{"compound": "CrOCl", "space_group": "Pmmn", "system": "sheet, 1 layer", "method": "rVV10", "hole conductivity effective mass (directional harmonic mean) [mₑ]": 0.739, "maximum atom-resolved spin moment [μ_B]": 2.400}
{"compound": "GaAl2Bi3", "space_group": "Imm2", "system": "(010) surface, 6.7 Å film", "method": "r²SCAN", "surface energy σ [J/m2]": 0.51}
{"compound": "Si1 Sr1", "system": "(100) film, approx. thickness 9 Å, Zr instead of the outermost Sr", "method": "LDA", "mean density of states in a window of roughly ±0.2 eV centred on EF [states/eV per atom]": 1.255}
{"compound": "(001)-oriented B1 InN surface", "system": "film 4.7 angstroms in thickness", "method": "LDA", "remark": "doubtful", "work function [eV]": 4.61}
{"compound": "(010)-oriented Al2 Ga1 In1 Sb4 surface", "space_group": "Cm, no. 8", "system": "film 6.6 angstroms in thickness", "method": "revPBE+D3", "electron affinity (EA) [eV]": 4.46}
{"compound": "Cd8 Hg1 S2 Se10 Zn3", "space_group": "P1, no. 1", "method": "r²SCAN", "average distance from Zn to its 4 nearest neighbors [Å]": 2.483}
{"compound": "C16 Al2Cu", "system": "platinum replacing copper, dopant: Pt, 12.5%", "method": "LDA", "mean density of states in a window of roughly ±0.4 eV centred on EF [states/eV per atom]": 0.351}
{"compound": "Mg1 Sn1 Te4 Ti1", "space_group": "R3m, no. 160", "method": "rev-vdW-DF2", "mean density of states in a window of roughly ±0.2 eV centred on EF [states/eV per atom]": 0.519, "spin polarization ratio near the Fermi energy [%]": 54.89, "maximum atom-resolved spin moment [μ_B]": 0.390}
{"compound": "Ge1 Si4 Sn1", "space_group": "P3m1, no. 156", "method": "GGA-PBE", "calculated energy gap [eV]": 0.21}
{"compound": "Al2 As1 P1", "space_group": "Pm, no. 6", "method": "WC", "calculated largest energy gap near the Fermi level [eV]": 1.201, "calculated energy gap between occupied and unoccupied states [eV]": 1.201}
{"compound": "N2 O1 Si1 Ti1", "space_group": "Cm, no. 8", "method": "GGA-PBE", "a-axis length [Å]": 5.365, "lattice constant b [Å]": 9.617, "c-axis lattice parameter [Å]": 5.238, "ρ_calc [g/cm^3]": 2.990, "nearest-neighbor distance averaged over all atoms [Å]": 1.731, "lattice angle β of the conventional cell [deg]": 99.58}
{"compound": "Co3 Ni1 Si8", "space_group": "Pm-3m, no. 221", "method": "GGA-PBE", "a-axis length [Å]": 5.368}
{"compound": "(001)-oriented Ge1 O4 Si1 surface", "space_group": "P2_1, no. 4", "system": "film 21.1 angstroms in thickness", "method": "PW91", "VBM depth below vacuum [eV]": 8.00}
{"compound": "(010)-oriented Ge2 Hf1 Ti1 surface", "space_group": "Amm2, no. 38", "system": "film 7.6 angstroms in thickness", "method": "AM05", "mean density of states in a window of roughly ±0.2 eV centred on EF [states/eV per atom]": 0.741}
{"compound": "Cu4 La1 Ni1", "space_group": "Cmmm, no. 65", "method": "GGA-PBEsol", "average volume per atom [Å3/atom]": 14.9}
{"compound": "MgCd2STe2", "space_group": "Imm2", "system": "Al substituting for Cd (next to 2 S and 2 Te), under +2% of biaxial strain in the (100) plane ({100} on the underlying tetragonal axes), 25% Al", "method": "GGA-PBE", "a-axis length [Å]": 4.304, "lattice constant b [Å]": 4.603, "c-axis lattice parameter [Å]": 19.09, "mean distance between the dopant and its 4 nearest neighbours [Å]": 2.508, "lattice volume change on a per-atom basis [%]": -2.175}
{"compound": "(010)-oriented P1 Ru1 Zr1 surface", "space_group": "Pnma, no. 62", "system": "film 5.8 angstroms in thickness", "method": "GGA-PBE", "work function [eV]": 4.10}
{"compound": "K1 O3 Ta1", "space_group": "Pm-3m, no. 221", "method": "GGA-PBEsol", "calculated largest energy gap near the Fermi level [eV]": 2.082, "calculated energy gap between occupied and unoccupied states [eV]": 2.082, "experiment": "band gap 3.5 eV (n-type)"}
{"compound": "Ag2 Al1 Ga1 Se4", "space_group": "I-4, no. 82", "method": "LDA", "electron effective mass m* [mₑ]": 0.07}
{"compound": "wurtzite BP", "space_group": "P6_3mc, no. 186", "system": "neutral phosphorus vacancy defect, supercell of 36 atoms", "method": "GGA-PBE", "average outward relaxation of the first-neighbor shell around the defect [Å]": 0.142, "maximum host-atom displacement [Å]": 0.153}
{"compound": "defect chalcopyrite CdAl2Te4", "space_group": "I-4", "method": "GGA-PBE", "a-axis length [Å]": 6.273, "c-axis lattice parameter [Å]": 11.94, "experiment": "a = 6.01, c = 12.2 Å"}
{"compound": "Ga5AlN6", "space_group": "R3", "system": "As substituting for N (site 2 of 4), 1 in 24", "method": "r²SCAN", "energy of substitution [eV]": 3.41}
{"compound": "Pb3SeTe2", "space_group": "P-3m1", "system": "neutral Pb vacancy (next to 3 Se and 3 Te), 24-atom cell, from the pure elements", "method": "GGA-PBEsol", "remark": "doubtful: it includes the strain energy of another functional's geometry", "formation energy E_f [eV]": 2.28}
{"compound": "Hf1 Se4 Sn1", "space_group": "P-3m1, no. 164", "system": "neutral hydrogen interstitial, supercell of 24 atoms", "method": "PBE+D3(BJ)", "maximum host-atom displacement [Å]": 0.360}